Calculated properties

compound	space group	system	functional	remark	result
BaV2F6	P-31m	-	r2SCAN	not the ground state; without LO-TO splitting	maximum zone-center phonon frequency (no LO-TO splitting) 434 cm^-1
distrontium germanide	Fm-3m	-	r2SCAN	without LO-TO splitting	maximum zone-center phonon frequency (no LO-TO splitting) 124 cm^-1
ZnCd2Mg2Se5	I-4m2	-	PBEsol	-	B0 52 GPa
Hg2Cs	Imma	-	PBEsol	without LO-TO splitting	maximum zone-center phonon frequency (no LO-TO splitting) 71 cm^-1
ZnBeSeTe	Pmm2	+1% uniaxial deformation along [001]	r2SCAN	-	maximum first-shell bond length around zinc 2.599 Å; mean ε_trans -0.326 %
Sn2CuAuNi4	Amm2	-	r2SCAN	-	unit-cell edge length a 4.318 Å; cell length b 5.661 Å; lattice constant c 9.017 Å; mass density 11.04 g/cm3; mean nearest-neighbor separation 2.576 Å
RhCoSi4	P4/mmm	-	LDA	doubtful: the cell and its end members may not have kept one structure	energy relative to the composition-weighted average of CoSi2 and RhSi2 in their Fm-3m forms -2.247 meV/atom
Al4N2PAs	I-4	-	r2SCAN	-	mass density 3.338 g/cm3; mean nearest-neighbor separation 2.051 Å; unit-cell edge length a 4.993 Å; lattice constant c 9.652 Å; mean nearest-neighbour (NN) distance of aluminum for a coordination number of 2 1.944 Å